Crystal & System & Method & Remark & Result \\
\hline
bare tungsten(110) & reaction Mo(PhEt)2 → C16H19Mo* + H* (by C-H scission; Mo(PhEt)2 = bis(ethylbenzene)molybdenum) at a full inhibitor layer of butylphosphonic acid (bound by BuPO3H2 → PC4H10O3* + ½ H2; 5.4 per nm²), less one molecule per cell,, slab cell with a surface area of 1.48 nm² & optB88-vdW//r2SCAN+rVV10 & not checked against measurements; an unconfirmed saddle; the reference layer relaxed to a lower form & TS energy relative to separated reactants 1.66 eV; E_TS − E_IS, with the adsorbed state as initial state (IS) 2.50 eV; shift of the transition-state energy by the inhibitor, inhibited less uninhibited surface, each at its best site 4.55 eV \\
a-Al2O3 (7.2 OH/nm²) & reaction O-H* + Mo(MeCp)(CO)2(NO) → O-Mo(CO)2(NO)* + MeCpH (Mo(MeCp)(CO)2(NO) = dicarbonyl(methylcyclopentadienyl)(nitrosyl)molybdenum) at a full inhibitor layer of aniline (bound by aniline + OH* → C6H6N* + H2O; 4.5 per nm²), slab cell with a surface area of 1.11 nm² & r2SCAN+rVV10 & not checked against measurements; from a constrained structure, not a true saddle; one patch of a glass that a learned potential made; the slab has a lower form & TS energy relative to separated reactants 6.99 eV; E_TS − E_IS, with the adsorbed state as initial state (IS) 7.59 eV; shift of the transition-state energy by the inhibitor, inhibited less uninhibited surface, each at its best site 6.81 eV \\
bare ruthenium(0001) & reaction RuO4 → RuO3* + O* at a full inhibitor layer of trichloro(propyl)silane (bound by Si(nPr)Cl3 → SiC3H7Cl* + 2 Cl*; 1.3 per nm²), slab cell with a surface area of 1.57 nm² & rev-vdW-DF2//r2SCAN+rVV10 & not checked against measurements; from a constrained structure, not a true saddle; its electronic state is in doubt & TS energy relative to separated reactants -4.37 eV; shift of the transition-state energy by the inhibitor, inhibited less uninhibited surface, each at its best site 0.17 eV \\
amorphous SiO2 with 4.1 OH per nm² & reaction [CH3O3S]* + Ru(EtCp)2 → EtCp* + [CH3O3S]Ru(EtCp) (Ru(EtCp)2 = bis(ethylcyclopentadienyl)ruthenium) at a full inhibitor layer of methanesulfonic acid (bound by MeSO3H + OH* → CH3SO3* + H2O; 3.4 per nm²), less one molecule per cell,, 1.45 nm² cell & optB88-vdW//r2SCAN+rVV10 & not checked against measurements; from a constrained structure, not a true saddle; one patch of a glass that a learned potential made; the constraint may raise the top; the slab has a lower form & TS energy relative to separated reactants 2.47 eV; E_TS − E_IS, with the adsorbed state as initial state (IS) 3.62 eV \\
model Ru native oxide: disordered RuO2 overlayer on Ru(0001), 3.8 OH per nm² & reaction O-[C3H9Si]* + MoCl5 → O-MoCl4* + [C3H9Si]Cl at a full inhibitor layer of (dimethylamino)trimethylsilane (bound by SiMe3(NMe2) + H* → SiC3H9* + C2H7N; 2.5 per nm²), less one molecule per cell,, slab cell with a surface area of 1.57 nm² & r2SCAN+rVV10 & not checked against measurements; a surface atom is drawn up, over an unknown barrier; an unconfirmed saddle; one patch of a glass that a learned potential made; other bonds change too & TS energy relative to separated reactants 0.68 eV; E_TS − E_IS, with the adsorbed state as initial state (IS) 2.21 eV \\
bare copper(111) & reaction [C6H6N]* + Hf(MeCp)2Me(OMe) → Me* + [C6H6N]Hf(MeCp)2(OMe) (Hf(MeCp)2Me(OMe) = methoxo(methyl)bis(methylcyclopentadienyl)hafnium) at a full inhibitor layer of aniline (bound by aniline → C6H6N* + ½ H2; 5.4 per nm²), slab cell with a surface area of 1.48 nm² & r2SCAN+rVV10 & not checked against measurements; a surface atom is drawn up, over an unknown barrier; an inhibitor lifts off the surface, over an unknown barrier; from a constrained structure, not a true saddle; its electronic state is in doubt & TS energy relative to separated reactants 2.47 eV; E_TS − E_IS, with the adsorbed state as initial state (IS) 3.07 eV \\
a-Si3N4 with 4.3 NH2/nm² and 4.3 NH/nm² & reaction N-H* + HfCl4 → N-HfCl3* + HCl at a full inhibitor layer of butanoic acid (bound by nPrCOOH + NH2* → C4H7O2* + NH3; 4.3 per nm²), slab cell with a surface area of 1.16 nm² & rev-vdW-DF2//r2SCAN+rVV10 & not checked against measurements; from a constrained structure, not a true saddle; its edge-sharing tetrahedra may be unusually reactive; one patch of a glass that a learned potential made; the slab has a lower form; the true top may be higher & TS energy relative to separated reactants 0.50 eV; E_TS − E_IS, with the adsorbed state as initial state (IS) 1.38 eV; shift of the transition-state energy by the inhibitor, inhibited less uninhibited surface, each at its best site 1.57 eV \\
a-HfO2 (6.7 OH/nm²) & reaction O-H* + MoO2Cl2 → O-MoO2Cl* + HCl at a full inhibitor layer of acetylacetone (enol) (bound by Hacac + OH* → C5H7O2* + H2O; 3.3 per nm²), less one molecule per cell,, slab cell with a surface area of 1.19 nm² & r2SCAN+rVV10 & not checked against measurements; from a constrained structure, not a true saddle; one patch of a glass that a learned potential made; the products lie above the transition state & TS energy relative to separated reactants -0.87 eV; shift of the transition-state energy by the inhibitor, inhibited less uninhibited surface, each at its best site 0.24 eV \\